Relaxed structures from a DFT study of S on C's site near the interface of SiO2 on the polar faces of 4H-SiC

They can include metastable forms and reference structures, such as a clean host or a free molecule. Learned potentials proposed many of the starting structures, and made any amorphous part.

A periodic cell (C181H16O126SSi240, charge +2), relaxed in HSE06:
564
Lattice="10.6704 11.089 0 -11.524 11.089 0 -0.8096 0.6209 25.9901" pbc="T T T"
C 4.058 4.633 0.513
C 3.631 15.724 0.514
C -7.93 7.625 0.638
C 3.167 7.624 0.639
C 0.968 5.3 0.734
C -4.943 6.863 0.714
C 6.154 6.863 0.715
C -2.824 9.031 0.714
C 8.273 9.03 0.716
C -3.562 12.136 0.742
C 7.536 12.134 0.746
C -6.592 12.723 0.66
C 4.506 12.724 0.662
C 0.542 16.39 0.733
C 1.885 2.381 0.775
C -1.084 3.051 0.806
C -1.914 6.067 0.817
C 0.182 8.29 0.817
C -5.793 9.817 0.793
C 5.303 9.817 0.795
C -8.781 10.56 0.773
C 2.317 10.561 0.772
C -0.674 11.203 0.78
C 10.423 11.201 0.783
C 1.459 13.47 0.773
C -1.511 14.141 0.802
C -4.493 14.979 0.79
C 6.605 14.979 0.791
C -2.34 17.157 0.816
C -0.245 19.379 0.817
Si 2.75 5.851 1.177
Si -7.898 13.987 1.242
Si 3.199 13.988 1.241
Si 2.324 16.942 1.177
Si -6.223 8.087 1.339
Si 4.874 8.086 1.34
Si -4.065 10.327 1.278
Si 7.033 10.326 1.28
Si -5.79 16.218 1.3
Si 5.308 16.219 1.299
Si 0.606 3.579 1.396
Si -2.361 4.32 1.399
Si -0.227 6.585 1.444
Si -3.245 7.322 1.356
Si 1.894 8.819 1.351
Si -1.117 9.5 1.385
Si -7.065 11.043 1.37
Si 4.033 11.044 1.37
Si -10.065 11.75 1.392
Si 1.031 11.751 1.389
Si -4.929 13.265 1.359
Si 6.169 13.265 1.36
Si 0.179 14.669 1.393
Si -2.788 15.409 1.398
Si -0.654 17.674 1.444
Si -3.672 18.41 1.357
Si 1.467 19.908 1.352
Si -1.543 20.588 1.387
Si -1.893 12.455 1.507
Si 9.206 12.453 1.51
C 2.75 5.842 3.131
C 2.323 16.933 3.131
C -3.222 7.32 3.24
C -6.221 8.073 3.224
C 4.876 8.072 3.225
C 1.904 8.805 3.241
C -4.064 10.313 3.198
C 7.033 10.313 3.2
C -7.063 11.036 3.249
C -4.931 13.241 3.245
C 6.167 13.241 3.247
C -7.904 13.987 3.17
C 3.193 13.988 3.17
C -5.798 16.2 3.202
C 5.3 16.201 3.202
C -3.649 18.408 3.241
C 1.478 19.894 3.24
C 0.619 3.609 3.274
C -2.363 4.358 3.272
C -0.222 6.572 3.298
C -1.099 9.522 3.267
C 4.034 11.037 3.251
C -10.056 11.757 3.271
C 1.041 11.758 3.27
C -1.923 12.477 3.342
C 9.175 12.477 3.344
C 0.191 14.699 3.272
C -2.79 15.447 3.271
C -0.649 17.661 3.298
C -1.525 20.61 3.269
Si 2.341 4.125 3.823
Si 4.446 6.34 3.822
Si 1.497 7.071 3.85
Si -4.507 8.573 3.835
Si 6.591 8.571 3.834
Si -6.216 14.476 3.844
Si 4.882 14.478 3.842
Si 1.913 15.217 3.82
Si 4.02 17.432 3.823
Si 0.211 1.895 3.924
Si -0.653 4.844 3.894
Si -3.661 5.596 3.854
Si -1.517 7.805 3.889
Si -7.492 9.308 3.866
Si 3.605 9.307 3.864
Si 0.616 10.026 3.88
Si -2.373 10.751 3.9
Si 8.726 10.75 3.9
Si -5.354 11.518 3.863
Si 5.743 11.518 3.861
Si -8.339 12.268 3.858
Si 2.757 12.269 3.856
Si -0.219 12.986 3.921
Si -3.228 13.723 3.892
Si 7.872 13.723 3.89
Si -1.081 15.934 3.893
Si -4.088 16.684 3.855
Si 1.07 18.162 3.852
Si -1.944 18.893 3.89
Si 0.191 21.115 3.882
C 2.343 4.126 5.736
C -3.656 5.597 5.748
C 4.452 6.342 5.729
C 1.493 7.072 5.748
C -4.508 8.567 5.736
C 6.589 8.566 5.737
C -6.212 14.47 5.746
C 4.885 14.472 5.745
C 1.914 15.217 5.734
C -4.084 16.686 5.749
C 4.025 17.434 5.729
C 1.066 18.164 5.749
C 0.201 1.898 5.799
C -0.655 4.85 5.774
C -1.513 7.808 5.773
C -7.491 9.305 5.762
C 3.607 9.305 5.764
C 0.62 10.03 5.777
C -2.375 10.755 5.783
C 8.725 10.755 5.782
C -5.355 11.506 5.756
C 5.742 11.507 5.759
C -8.34 12.263 5.762
C 2.756 12.264 5.764
C -0.228 12.989 5.797
C -3.229 13.722 5.774
C 7.871 13.722 5.773
C -1.083 15.94 5.774
C -1.941 18.897 5.774
C 0.194 21.119 5.778
Si 0.641 3.629 6.376
Si -2.369 4.363 6.367
Si 2.762 5.842 6.376
Si -0.217 6.579 6.365
Si -3.235 7.33 6.356
Si -6.213 8.069 6.365
Si 4.885 8.063 6.358
Si 1.905 8.795 6.377
Si -1.089 9.532 6.394
Si -4.084 10.278 6.391
Si 7.019 10.277 6.384
Si -7.06 11.027 6.386
Si 4.036 11.027 6.379
Si -10.041 11.758 6.4
Si 1.05 11.76 6.391
Si -1.948 12.485 6.381
Si 9.154 12.485 6.379
Si -4.94 13.226 6.373
Si 6.161 13.231 6.364
Si -7.911 13.981 6.383
Si 3.184 13.988 6.374
Si 0.212 14.72 6.375
Si -2.798 15.451 6.369
Si -5.795 16.199 6.355
Si 5.302 16.204 6.354
Si 2.335 16.936 6.377
Si -0.643 17.668 6.366
Si -3.66 18.416 6.357
Si 1.481 19.888 6.385
Si -1.512 20.62 6.395
C -2.364 4.36 8.25
C -5.37 5.116 8.242
C -0.211 6.584 8.245
C -3.235 7.336 8.235
C -5.798 16.201 8.243
C -0.639 17.673 8.246
C -3.662 18.423 8.238
C 0.646 3.63 8.257
C 2.76 5.843 8.28
C -6.21 8.067 8.263
C 4.886 8.059 8.261
C -9.189 8.8 8.278
C 1.905 8.793 8.274
C -1.086 9.538 8.283
C -4.083 10.282 8.286
C 7.021 10.282 8.282
C -7.062 11.023 8.285
C 4.034 11.023 8.299
C -10.043 11.761 8.292
C 1.047 11.765 8.288
C -1.949 12.483 8.257
C 9.152 12.482 8.256
C -4.944 13.216 8.258
C 6.161 13.221 8.253
C -7.91 13.976 8.284
C 3.183 13.984 8.279
C 0.217 14.72 8.258
C -2.793 15.449 8.251
C 2.332 16.935 8.279
C -1.51 20.626 8.283
Si -1.054 3.108 8.841
Si -1.935 6.12 8.815
Si -1.486 14.197 8.843
Si -4.532 14.945 8.829
Si 6.569 14.956 8.826
Si -2.36 17.205 8.82
Si 1.053 5.346 8.903
Si -4.933 6.837 8.881
Si -7.907 7.571 8.909
Si 3.188 7.562 8.904
Si 0.193 8.301 8.893
Si -2.803 9.049 8.897
Si -5.789 9.786 8.916
Si 5.326 9.769 8.882
Si -8.763 10.525 8.91
Si 2.308 10.518 8.877
Si -11.757 11.267 8.901
Si -0.671 11.269 8.9
Si -3.653 12.008 8.908
Si 7.454 12.01 8.901
Si -6.641 12.741 8.934
Si 4.463 12.767 8.896
Si -9.612 13.491 8.918
Si 1.48 13.497 8.911
Si -7.49 15.695 8.911
Si 3.607 15.709 8.907
Si 0.626 16.439 8.904
Si -5.357 17.916 8.881
Si -0.224 19.391 8.894
Si -3.22 20.133 8.895
C -1.042 3.095 10.704
C -1.935 6.126 10.664
C -1.473 14.184 10.707
C -4.541 14.935 10.681
C 6.559 14.942 10.682
C -2.362 17.213 10.671
C 1.051 5.344 10.815
C -4.93 6.834 10.781
C -7.901 7.572 10.816
C 3.192 7.565 10.821
C 0.194 8.298 10.79
C -2.799 9.049 10.795
C -5.787 9.785 10.822
C 5.327 9.77 10.81
C -8.767 10.526 10.799
C 2.303 10.52 10.789
C -11.762 11.274 10.796
C -0.67 11.279 10.798
C -3.648 12.012 10.82
C 7.456 12.015 10.821
C 4.461 12.767 10.85
C -9.614 13.5 10.826
C 1.48 13.505 10.827
C -7.485 15.697 10.821
C 3.613 15.707 10.82
C 0.625 16.434 10.818
C -5.359 17.919 10.787
C -0.228 19.384 10.786
C -3.225 20.135 10.797
C -6.644 12.739 10.864
Si -2.357 4.36 11.08
Si -2.795 15.446 11.085
Si 4.024 11.009 11.183
Si -1.497 1.428 11.445
Si 0.607 3.62 11.448
Si -5.323 5.102 11.381
Si 2.762 5.832 11.445
Si -0.262 6.559 11.383
Si -3.215 7.304 11.379
Si -9.196 8.804 11.411
Si 1.892 8.78 11.41
Si -1.087 9.546 11.39
Si -4.079 10.281 11.435
Si 7.043 10.288 11.424
Si -10.046 11.766 11.401
Si 1.028 11.783 11.396
Si -1.949 12.519 11.444
Si -4.922 13.251 11.444
Si 6.201 13.265 11.431
Si -5.752 16.172 11.38
Si 2.334 16.946 11.446
Si -0.685 17.654 11.391
Si -3.64 18.387 11.383
Si -1.499 20.63 11.386
Si 4.895 8.041 11.452
Si -6.195 8.065 11.459
Si -7.073 10.999 11.476
Si -7.922 13.986 11.495
Si 3.162 14.014 11.479
Si 0.167 14.72 11.45
C -2.348 4.352 12.804
C -2.789 15.429 12.81
C -5.275 5.089 13.263
C -0.301 6.527 13.285
C -3.195 7.273 13.275
C -9.211 8.803 13.284
C 1.848 8.765 13.304
C -1.078 9.563 13.263
C -4.079 10.277 13.324
C 7.064 10.271 13.328
C -10.043 11.769 13.258
C 1.012 11.784 13.269
C -5.699 16.148 13.261
C -0.712 17.621 13.293
C -3.625 18.358 13.282
C -1.483 20.636 13.257
C -1.505 1.452 13.43
C 0.564 3.626 13.402
C 2.781 5.848 13.356
C 4.926 8.014 13.421
C -6.174 8.058 13.401
C -7.074 10.979 13.4
C -1.969 12.542 13.42
C -4.906 13.26 13.376
C 6.227 13.307 13.382
C 0.126 14.719 13.412
C 2.354 16.973 13.352
S 4.021 10.97 13.456
C -7.941 14.006 13.459
C 3.151 14.072 13.458
Si -0.896 4.796 13.836
Si -3.45 5.447 13.784
Si -1.508 7.817 13.842
Si -1.343 15.889 13.843
Si -3.888 16.52 13.79
Si -1.923 18.899 13.846
Si -2.697 2.913 13.873
Si 4.563 6.233 13.924
Si -6.54 6.311 13.922
Si 1.382 7.016 13.897
Si -10.459 10.05 13.88
Si 0.601 10.047 13.902
Si -2.381 10.773 13.93
Si 8.797 10.761 13.928
Si -3.186 13.974 13.868
Si 0.99 18.182 13.892
Si 0.24 1.874 13.993
Si 2.246 4.178 14.042
Si -4.433 8.528 13.958
Si 6.679 8.51 13.979
Si -7.537 9.218 14.033
Si -5.356 11.514 13.968
Si -8.358 12.231 13.96
Si 2.523 12.467 14.047
Si -0.268 12.98 13.999
Si -6.175 14.484 13.96
Si 4.934 14.536 13.976
Si 1.787 15.348 14.044
Si 3.469 8.886 14.142
Si 6.053 11.616 14.064
C -2.363 4.42 15.128
C -2.811 15.496 15.13
H 1.257 7.099 15.349
H 0.829 18.247 15.339
O -6.301 6.159 15.545
O -1.551 7.946 15.47
O -10.427 10.217 15.522
O 0.696 10.221 15.538
O -1.989 19.028 15.474
O 0.436 1.66 15.649
O 4.771 6.128 15.553
O -4.099 8.557 15.585
O 6.99 8.57 15.6
O -7.776 8.938 15.645
O -2.355 10.507 15.556
O 8.744 10.505 15.555
O -5.457 11.53 15.582
O 5.709 11.553 15.617
O -8.569 12.114 15.587
O 2.445 12.222 15.644
O -6.006 14.702 15.586
O 5.088 14.721 15.599
O 1.976 4.472 15.652
O 3.273 8.803 15.73
O -0.066 12.732 15.656
O 1.542 15.59 15.658
Si -2.609 8.998 16.13
Si -3.028 20.086 16.138
H -2.377 4.454 16.213
Si -9.99 11.632 16.222
H -2.831 15.536 16.215
Si 1.03 11.643 16.267
Si -6.354 15.969 16.53
Si 4.752 16.012 16.53
H -0.672 1.796 17.116
Si 2.372 5.063 17.116
Si -8.03 8.253 17.111
H -1.173 12.9 17.096
Si 1.958 16.236 17.102
O 2.004 17.846 17.077
O 2.394 6.683 17.166
Si 3.028 8.162 17.236
Si -5.314 11.831 17.152
Si 5.809 11.84 17.213
O -4.086 12.858 17.334
O 7.041 12.853 17.366
O -7.664 15.606 17.397
O 3.436 15.66 17.389
O -4.835 5.276 17.66
O -2.338 8.937 17.693
O -6.65 12.544 17.742
O 4.457 12.556 17.743
O -5.281 16.357 17.661
O -2.785 20.032 17.701
O -6.575 8.184 17.789
O -9.873 11.495 17.819
O 1.196 11.47 17.848
O 4.501 8.151 17.867
O -5.042 10.397 17.863
O 6.026 10.382 17.877
O -1.063 1.541 17.96
O -1.525 12.646 17.956
O -9.029 9.102 18.054
O 2.035 9.067 18.119
O 1.479 4.493 18.328
O 1.068 15.683 18.327
Si -2.939 13.249 18.404
Si 8.208 13.249 18.417
O -2.365 3.782 18.508
O -2.832 14.871 18.512
Si -5.529 9.058 18.641
O -2.143 6.478 18.718
Si 5.556 9.053 18.689
O -2.59 17.57 18.72
Si -2.713 7.981 18.94
Si -9.62 10.322 18.943
O -4.324 8.054 19.02
Si 1.445 10.308 18.987
Si -3.139 19.076 18.956
Si 4.108 13.312 19.147
O -4.751 19.161 19.067
Si -6.971 13.282 19.154
Si -5.217 5.037 19.261
O -8.531 13.659 19.315
O 2.548 13.698 19.26
Si -5.662 16.11 19.262
O -6.047 14.556 19.416
O 5.043 14.575 19.411
Si -2.389 5.07 19.495
Si -2.843 16.161 19.496
Si 1.874 3.662 19.681
H -6.264 5.936 19.734
O 0.035 10.022 19.686
Si 1.446 14.805 19.654
H -6.72 17.001 19.729
O -0.359 21.118 19.66
O -3.362 12.548 19.794
O 7.764 12.551 19.803
O -6.235 9.53 19.998
O 4.842 9.555 20.026
O -3.868 5.214 20.134
O -4.32 16.317 20.138
O 0.525 2.963 20.233
O -8.578 10.652 20.155
O 2.493 10.657 20.184
O 0.093 14.099 20.186
O -2.077 8.593 20.275
O -6.538 12.222 20.278
O 4.516 12.248 20.278
O -2.475 19.695 20.271
O -1.296 4.841 20.649
Si -7.031 10.746 20.677
Si 4.04 10.772 20.699
O -1.748 15.937 20.65
Si -1.039 9.683 20.848
Si -1.425 20.785 20.829
O 2.419 4.649 20.872
O 2.007 15.746 20.873
Si -0.514 3.589 21.322
O -1.877 10.972 21.335
O 9.258 10.982 21.33
Si -2.865 12.257 21.298
Si 8.252 12.252 21.309
Si -0.945 14.686 21.298
O -1.985 13.548 21.74
O -1.57 2.468 21.768
O 1.054 6.697 21.766
O 0.629 17.784 21.763
O -0.257 9.004 22.089
O -0.655 20.101 22.075
Si 1.655 5.246 22.181
O -6.577 10.669 22.227
O 4.504 10.701 22.243
O -4.187 12.037 22.22
O 6.919 12.017 22.215
Si 1.23 16.335 22.178
O 0.416 4.219 22.506
O -0.01 15.304 22.486
Si 0.193 7.626 22.775
Si -0.225 18.721 22.769
Si -5.48 11.525 23.077
Si 5.624 11.534 23.086
O -1.124 6.778 23.224
O -1.546 17.88 23.224
O 2.543 5.5 23.507
O 2.11 16.587 23.509
O -6.312 12.65 23.848
O 4.808 12.671 23.857
O -2.269 4.458 24.131
O 1.146 7.913 24.056
O -2.692 15.553 24.128
O 0.726 19.006 24.052
O -7.405 14.788 24.242
O 3.686 14.791 24.244
O -1.336 2.032 24.346
O -6.022 5.996 24.328
O -7.161 8.188 24.288
O -4.42 8.248 24.305
O 3.933 8.185 24.288
O -4.932 10.653 24.307
O 6.161 10.651 24.312
O -1.769 13.123 24.339
O -6.446 17.084 24.329
O -4.849 19.338 24.305
O -8.717 10.119 24.352
O 2.375 10.113 24.351
O -2.386 10.379 24.361
O -11.101 11.244 24.356
O -0.001 11.255 24.354
O -8.906 12.676 24.388
O 2.206 12.668 24.384
O -2.817 21.47 24.361
Si -1.507 5.871 24.496
Si -1.932 16.967 24.493
Si -7.842 16.263 24.616
Si 3.252 16.267 24.616
Si -5.779 7.517 24.836
Si 5.317 7.516 24.837
Si -8.656 8.566 24.778
Si 2.438 8.561 24.779
Si -7.451 13.293 24.765
Si 3.653 13.297 24.768
Si -3.782 9.675 24.85
Si 7.314 9.674 24.853
Si -9.601 11.323 24.921
Si 1.499 11.323 24.92
Si -1.466 11.632 24.907
Si 9.632 11.628 24.911
Si -2.299 3.121 25.073
Si -2.729 14.213 25.068
O -0.1 5.661 25.316
O -0.525 16.754 25.314
O -2.54 6.764 25.376
O -4.079 13.235 25.358
O 7.024 13.229 25.362
O -2.966 17.856 25.376
H 0.993 3.01 25.671
H -0.647 8.866 25.713
H -6.633 10.449 25.691
H 4.463 10.448 25.693
H 0.568 14.099 25.669
H -5.272 15.587 25.686
H 5.826 15.587 25.686
H -1.074 19.954 25.713
